First-principles data

According to DFT (r2SCAN), Ag2Zn8Al3 [P2/m] has an interband ε2 (3 eV) of 12 and an interband ε2 (5 eV) of 2.0.

According to DFT (r2SCAN), Y₈AsP₃S₄ [#166] has an interband ε2 (0.5 eV) of 3.6, an interband ε2 (0.75 eV) of 3.1, an interband ε2 (1 eV) of 1.9, an interband ε2 (1.25 eV) of 1.0, an interband ε2 (1.5 eV) of 0.62 and an interband ε2 (2 eV) of 0.45.

According to DFT (r2SCAN), MgZnGa [#187] has an interband ε2 (0.5 eV) of 7.0, an interband ε2 (0.75 eV) of 11, an interband ε2 (1 eV) of 12, an interband ε2 (1.25 eV) of 8.3, an interband ε2 (1.5 eV) of 12 and an interband ε2 (2 eV) of 58.

According to DFT (r2SCAN), Sr₂Pd₅P₂ [#123] has an interband ε2 (3 eV) of 8.3 and an interband ε2 (5 eV) of 5.0.

At the DFT (r2SCAN) level, Pd₄CuAl [#65] shows an interband ε2 (0.5 eV) of 46, an interband ε2 (0.75 eV) of 30, an interband ε2 (1 eV) of 32, an interband ε2 (1.25 eV) of 27, an interband ε2 (1.5 eV) of 21 and an interband ε2 (2 eV) of 15.

At the r2SCAN+rVV10 level, CaAuSb [#160] shows an interband ε2 (0.5 eV) of 12, an interband ε2 (0.75 eV) of 8.5, an interband ε2 (1 eV) of 5.2, an interband ε2 (1.25 eV) of 10, an interband ε2 (1.5 eV) of 18 and an interband ε2 (2 eV) of 15.

According to DFT (r2SCAN), CaGaAl [#187] has an interband ε2 (3 eV) of 11 and an interband ε2 (5 eV) of 4.6.

At the r2SCAN+rVV10 level, CaY2P [R-3m] shows an interband ε2 (3 eV) of 5.1 and an interband ε2 (5 eV) of 5.7.

At the DFT (r2SCAN) level, La₂Ni₃CuSb₄ [#115] shows an interband ε2 (0.5 eV) of 68, an interband ε2 (0.75 eV) of 44, an interband ε2 (1 eV) of 22, an interband ε2 (1.25 eV) of 16, an interband ε2 (1.5 eV) of 18 and an interband ε2 (2 eV) of 18.

At the DFT (r2SCAN) level, Zr4NiRu [I422] shows an interband ε2 (0.5 eV) of 88, an interband ε2 (0.75 eV) of 66, an interband ε2 (1 eV) of 51, an interband ε2 (1.25 eV) of 40, an interband ε2 (1.5 eV) of 30 and an interband ε2 (2 eV) of 25.

At the DFT (r2SCAN) level, NbPt₂ [#71] shows an interband ε2 (0.5 eV) of 24, an interband ε2 (0.75 eV) of 24, an interband ε2 (1 eV) of 23, an interband ε2 (1.25 eV) of 24, an interband ε2 (1.5 eV) of 20 and an interband ε2 (2 eV) of 23.

According to r2SCAN+rVV10, BaPtSb [#109] has an interband ε2 (0.5 eV) of 19, an interband ε2 (0.75 eV) of 22, an interband ε2 (1 eV) of 16, an interband ε2 (1.25 eV) of 12, an interband ε2 (1.5 eV) of 16 and an interband ε2 (2 eV) of 7.5.

At the DFT (r2SCAN) level, Mn₂Co [#139] shows an interband ε2 (0.5 eV) of 56, an interband ε2 (0.75 eV) of 54, an interband ε2 (1 eV) of 38, an interband ε2 (1.25 eV) of 30, an interband ε2 (1.5 eV) of 29 and an interband ε2 (2 eV) of 21.

At the DFT (r2SCAN) level, BaSrAgIn [#38] shows an interband ε2 (3 eV) of 5.3 and an interband ε2 (5 eV) of 4.1.

According to DFT (r2SCAN), La2Rh4AgSn3 [P-4m2] has an interband ε2 (3 eV) of 9.7 and an interband ε2 (5 eV) of 5.5.

At the DFT (r2SCAN) level, FeIr₃Al₄ [#123] shows an interband ε2 (0.5 eV) of 22, an interband ε2 (0.75 eV) of 12, an interband ε2 (1 eV) of 12, an interband ε2 (1.25 eV) of 13, an interband ε2 (1.5 eV) of 16 and an interband ε2 (2 eV) of 15.

According to DFT (r2SCAN), Sr₂Pd₄PtGe₃ [#115] has an interband ε2 (0.5 eV) of 70, an interband ε2 (0.75 eV) of 40, an interband ε2 (1 eV) of 26, an interband ε2 (1.25 eV) of 19, an interband ε2 (1.5 eV) of 16 and an interband ε2 (2 eV) of 13.

According to DFT (r2SCAN), AuSbO₃ [#12] has an interband ε2 (3 eV) of 0.42 and an interband ε2 (5 eV) of 4.6.

At the DFT (r2SCAN) level, Ca₃RhC₄ [#12] shows an interband ε2 (3 eV) of 8.1 and an interband ε2 (5 eV) of 4.2.

At the DFT (r2SCAN) level, Y3Ni2Si4 [C2/m] shows an interband ε2 (3 eV) of 13 and an interband ε2 (5 eV) of 9.6.

According to DFT (r2SCAN), Y₄P₃S [#139] has an interband ε2 (0.5 eV) of 5.3, an interband ε2 (0.75 eV) of 1.4, an interband ε2 (1 eV) of 0.58, an interband ε2 (1.25 eV) of 0.36, an interband ε2 (1.5 eV) of 0.59 and an interband ε2 (2 eV) of 4.7.

According to DFT (r2SCAN), LaPtSi [#109] has an interband ε2 (0.5 eV) of 54, an interband ε2 (0.75 eV) of 46, an interband ε2 (1 eV) of 41, an interband ε2 (1.25 eV) of 25, an interband ε2 (1.5 eV) of 18 and an interband ε2 (2 eV) of 11.

At the DFT (r2SCAN) level, Mg₈In₅Ga [#82] shows an interband ε2 (3 eV) of 6.1 and an interband ε2 (5 eV) of 1.3.

According to DFT (r2SCAN), RuZn5 [Immm] has an interband ε2 (3 eV) of 21 and an interband ε2 (5 eV) of 14.